First-principles data

1. hexagonal InNNdSb (P6$_3$mc, #186): hybrid DFT (HSE06) calculated density 6.71 g/cm3, decomposition energy ΔE$_d$ (compound minus competing phases) 155 meV/atom
2. Hf3Cd4B4 (P-3m1): DFT (r2SCAN) calculated density 10.30 g/cm3, energy of cohesion 4.97 eV atom⁻¹, DOS at E$_F$ 0.252 per eV per atom